Simulation summary

Q: What does r²SCAN give for ScNi2In (space group Fm-3m) (remark: not checked against measurements)?
A: The squared free-carrier (Drude) plasma energy is 28.8 eV².

Task: estimate the RPBE result for Nb3Be2 (space group P4/mbm) (remark: not checked against measurements).
Answer: ħ²ω_p² (Drude, E ∥ a) 14.9 eV² and cc component of the squared intraband plasma frequency, (ħω_p,cc)² 25.0 eV²

Task: estimate the RPBE result for Li2IrIn (space group F-43m) (remark: not checked against measurements).
Answer: squared free-carrier (Drude) plasma energy 32.9 eV²

Q: What does PBEsol give for MgIn3 (space group Pm-3m) (remark: not checked against measurements)?
A: The squared free-carrier (Drude) plasma energy is 75.7 eV².

Q: What does r²SCAN give for LiAg2Al (space group Fm-3m) (remark: not checked against measurements)?
A: The squared free-carrier (Drude) plasma energy is 73.1 eV².

Q: What does PBEsol give for Pd2Si (space group P-62m) (remark: not checked against measurements)?
A: The ħ²ω_p² (Drude, E ∥ a) is 16.2 eV² and the cc component of the squared intraband plasma frequency, (ħω_p,cc)² is 24.4 eV².

Q: What does r²SCAN give for rock-salt zirconium monophosphide (remark: not checked against measurements)?
A: The squared free-carrier (Drude) plasma energy is 44.7 eV².

Task: estimate the r2SCAN with spin–orbit coupling result for Ru2Al3 (space group I4/mmm) (remark: not checked against measurements).
Answer: ħ²ω_p² (Drude, E ∥ a) 23.7 eV² and cc component of the squared intraband plasma frequency, (ħω_p,cc)² 8.65 eV²

Task: estimate the RPBE result for YPd2Si2 (space group I4/mmm) (remark: not checked against measurements).
Answer: ħ²ω_p² (Drude, E ∥ a) 20.2 eV² and cc component of the squared intraband plasma frequency, (ħω_p,cc)² 44.2 eV²

Q: What does r²SCAN give for Zr2Al (space group I4/mcm) (remark: not checked against measurements)?
A: The ħ²ω_p² (Drude, E ∥ a) is 11.5 eV² and the cc component of the squared intraband plasma frequency, (ħω_p,cc)² is 19.8 eV².

Q: What does r²SCAN give for YRu2Si2 (space group I4/mmm) (remark: not checked against measurements)?
A: The ħ²ω_p² (Drude, E ∥ a) is 17.8 eV² and the cc component of the squared intraband plasma frequency, (ħω_p,cc)² is 30.2 eV².

Task: estimate the r²SCAN result for B1 niobium carbide (remark: not checked against measurements).
Answer: squared free-carrier (Drude) plasma energy 58.7 eV²

Task: estimate the PBEsol result for LiIrAl2 (space group Fm-3m) (remark: not checked against measurements).
Answer: squared free-carrier (Drude) plasma energy 50.4 eV²